Relaxed structures from a DFT study of the aqueous cleavage of the Si-N bond of Si(OH)3-NHSiH3 (a cluster model of silicon nitride) by HF2⁻; 4 further explicit waters

They can include metastable forms and fragments. Learned potentials proposed many of the starting structures.

The reactants' complex (2 F, 16 H, 1 N, 7 O and 2 Si atoms, charge -1, singlet), relaxed in B3LYP-D4 in a continuum of water:
28
pbc="F F F"
O -0.104 -0.72 1.844
Si 0.314 -1.382 0.419
O 0.627 -0.274 -0.754
O -0.991 -2.308 -0.024
N 1.765 -2.262 0.577
Si 3.208 -2.156 -0.379
F -2.054 0.921 1.792
F -1.635 3.318 -1.329
O -1.491 0.695 -2.036
O 1.669 2.07 0.282
O -3.192 -0.444 -0.155
O -0.835 2.919 0.85
H -0.888 -0.088 1.868
H -0.148 0.104 -1.272
H -0.911 -2.842 -0.829
H 1.812 -2.919 1.358
H 2.936 -2.409 -1.817
H 3.856 -0.822 -0.28
H 4.15 -3.185 0.125
H 0.11 2.627 0.732
H -1.536 1.664 -1.875
H -2.196 0.321 -1.453
H 2.221 1.84 1.045
H 1.405 1.205 -0.112
H -2.854 0.105 0.601
H -2.633 -1.244 -0.118
H -1.27 3.143 -0.301
H -1.333 2.123 1.24

The products' complex (2 F, 16 H, 1 N, 7 O and 2 Si atoms, charge -1, singlet), relaxed in B3LYP-D4 in a continuum of water:
28
pbc="F F F"
O 0.477 0.473 2.508
Si -0.957 1.08 2.062
O -0.891 1.85 0.631
O -2.192 0.031 2.105
N -2.201 0.378 -1.725
Si -1.053 0.178 -3.014
F -1.339 2.151 3.209
F 2.012 -0.364 0.651
O 1.535 1.947 -0.47
O 4.459 -0.845 1.516
O 0.558 -2.435 -0.057
O -2.106 -1.734 0.137
H 1.102 0.119 1.805
H -0.003 1.965 0.185
H -2.195 -0.682 1.396
H -3.163 0.58 -2.002
H -0.757 1.419 -3.785
H -1.594 -0.831 -3.956
H 0.218 -0.305 -2.424
H 1.13 -1.667 0.207
H 1.812 1.047 -0.153
H 1.545 1.898 -1.437
H 3.537 -0.651 1.207
H 4.539 -0.377 2.36
H 0.811 -3.155 0.539
H -1.161 -2.022 0.086
H -2.198 -1.073 -0.601
H -1.924 1.026 -0.978

An intermediate (2 F, 16 H, 1 N, 7 O and 2 Si atoms, charge -1, singlet), relaxed in B3LYP-D4 in a continuum of water:
28
pbc="F F F"
O -0.641 -1.149 0.33
Si 0.278 -0.48 -1.024
O -1.163 0.184 -1.615
O 1.192 0.49 0.038
N 0.88 -2.023 -1.536
Si 1.959 -2.345 -2.841
F 1.145 0.249 -2.377
F -0.917 1.149 3.408
O -0.082 2.688 1.316
O -2.445 2.065 -0.03
O -2.304 0.132 1.75
O 1.397 -0.143 2.777
H -0.083 -1.607 0.976
H -1.036 0.619 -2.471
H 1.928 0.94 -0.404
H -1.7 0.579 2.54
H 2.21 -3.814 -2.844
H 1.417 -1.991 -4.18
H 3.278 -1.672 -2.707
H 0.554 -2.837 -1.019
H 0.391 1.969 0.843
H -0.363 2.254 2.153
H -1.653 2.478 0.391
H -2.047 1.443 -0.685
H -1.638 -0.422 1.173
H -2.538 0.896 1.135
H 1.407 0.05 1.815
H 0.575 0.299 3.087

An intermediate (2 F, 16 H, 1 N, 7 O and 2 Si atoms, charge -1, singlet), relaxed in B3LYP-D4 in a continuum of water:
28
pbc="F F F"
O -1.755 -1.036 0.333
Si -0.92 -0.528 -1.13
O -2.036 -1.362 -2.087
O -1.212 1.123 -0.899
N 0.579 -1.237 -0.547
Si 1.919 -1.657 -1.563
F -0.042 -0.079 -2.592
F -1.957 2.15 1.573
O 1.802 1.02 0.882
O -0.1 1.247 2.762
O 0.897 2.815 -1.043
O -0.886 -1.318 2.824
H -2.716 -0.938 0.3
H -1.861 -1.263 -3.034
H -1.597 1.364 -0.034
H 0.483 -1.817 0.286
H 2.695 -0.474 -2.009
H 2.83 -2.501 -0.741
H 1.557 -2.451 -2.767
H 0.653 1.221 2.104
H 1.626 1.742 0.233
H 1.417 0.228 0.437
H -0.339 0.287 2.892
H -1.134 1.764 2.116
H 1.353 2.711 -1.891
H 0.107 2.215 -1.098
H -1.207 -1.271 1.877
H -0.155 -1.954 2.816

An intermediate (2 F, 16 H, 1 N, 7 O and 2 Si atoms, charge -1, singlet), relaxed in B3LYP-D4 in a continuum of water:
28
pbc="F F F"
O -0.411 2.365 -0.119
Si -1.304 1.475 0.948
O -2.557 0.511 0.362
O -0.835 1.414 2.553
N -0.186 -0.142 0.715
Si -0.78 -1.66 1.478
F -2.366 2.783 1.229
F 0.491 -0.834 -1.992
O 1.723 1.374 -1.537
O -2.14 -0.565 -2.257
O 2.194 -2.296 -0.664
O 2.918 0.072 0.682
H 0.365 1.987 -0.593
H -3.423 0.945 0.369
H -1.24 2.101 3.102
H 0.766 0.066 1.051
H -1.727 -1.352 2.565
H 0.393 -2.377 2.026
H -1.427 -2.463 0.421
H -0.049 -0.338 -0.295
H 1.291 0.531 -1.859
H 1.971 1.88 -2.325
H -1.16 -0.69 -2.216
H -2.363 -0.207 -1.375
H 2.868 -2.641 -1.268
H 1.553 -1.798 -1.242
H 2.767 -0.816 0.288
H 2.667 0.674 -0.048
